Simulation summary

PdAu3In2 intermetallic (space group #12); PBEsol; calculated band gap 0.0 eV
NbW3Mo6 (space group P21/m), (010) surface, 4.4 Å film; HSE12s; calculated band gap 0.0 eV
H2PbAlO2F3 (space group P-1); BEEF-vdW; calculated band gap 4.7 eV
vanadium tungsten silicide (V2WSi2) (space group #127), (100) face, 19.3 Å thick layer; N12; calculated band gap 0.0 eV
NbVRu2 intermetallic (space group #123), (110) face, 8.2 Å thick layer; PBEsol; calculated band gap 0.0 eV
Cu2AgInTiSe4 (space group #111); PBEsol; calculated band gap 0.9 eV
Ge8SeS3Te4, 2D sheet; HSE12; calculated band gap 1.1 eV
PoO2 (space group Fm-3m); N12-SX; calculated band gap 2.9 eV
TaVFe intermetallic (space group #74); HISS (remark: doubtful: it relaxed to a cell whose proportions differ from the given one's by over 8%); calculated band gap 0.0 eV
magnesium copper nickel germanide (Mg2CuNiGe2), slab cut parallel to the (010) plane, t_film ≈ 12 Å, surface ∥ parent {001}_tet, Cd replacing the outermost Mg; PBEsol; calculated band gap 0.0 eV
(001)-oriented CdSnGe2O6 surface (space group #15), 5.3 Å thick layer; HSE06; calculated band gap 3.4 eV
chromium gallium nitride (Cr2GaN) (space group #160); HSE06; calculated band gap 0.0 eV
Fe3CoRh4As8 (space group Cm); PBEsol; calculated band gap 0.0 eV
SrZrPd2 (space group P4/mmm); PBEsol; calculated band gap 0.0 eV
TiRh2Sn (space group I4/mmm), (100) surface, 6.1 Å film; r2SCAN; calculated band gap 0.0 eV
potassium sodium vanadium oxide (KNa2VO4) (space group #121), (100) face, 14.3 Å thick layer; PBEsol; calculated band gap 3.4 eV
hafnium titanium copper telluride (Hf5TiCuTe2) (space group #38); PBEsol; calculated band gap 0.0 eV
Ti2FeIr2PdGa2 (space group #115); HISS; calculated band gap 0.0 eV
magnesium cadmium mercury selenide (MgCd2Hg2Se5) (space group #119); HSE06; calculated band gap 1.0 eV
palladium silver telluride (Pd3AgTe) (space group #11); HSE06; calculated band gap 0.0 eV
Rh5CuAl6 intermetallic (space group #71), (001) face, 6.4 Å thick layer; HSE06; calculated band gap 0.0 eV
Mn4Co3Ni (space group I4/mmm), (100) surface, 6.0 Å film; HSE06; calculated band gap 0.0 eV
Sr4Pd3Au5Sn2Ge6 (space group #42); r²SCAN+SOC; calculated band gap 0.0 eV
Hf6ZrTi2 intermetallic (space group #191), (10-10) face, 8.4 Å thick layer; HSEsol; calculated band gap 0.0 eV
strontium manganese palladium arsenide (SrMnPdAs2) (space group #119); HSE06; calculated band gap 0.0 eV
barium magnesium bismuth hydride (BaMgBiH) (space group #129), (100) face, 9.4 Å thick layer; HISS; calculated band gap 1.7 eV
BaSr2In3 intermetallic (space group #123); HSE12s; calculated band gap 0.0 eV
Zr2Co2Sn intermetallic (space group #65), (100) face, 5.8 Å thick layer; v2-sregTM; calculated band gap 0.0 eV
Pt2IBr2Cl3 (space group #9); mBEEF; calculated band gap 1.1 eV
LiC12 (space group P6/mmm), sheet, 1 layer; r²SCAN+D4; calculated band gap 0.0 eV; vs experiment: bulk LiC12 (P6/mmm): band gap = 0 eV (a metal, no gap)
(100)-oriented La2Cr2CSi2 surface (space group #139), 6.0 Å thick layer; r2SCAN (remark: doubtful); calculated band gap 0.0 eV
NiIn2 intermetallic (space group #70); HSE06; calculated band gap 0.0 eV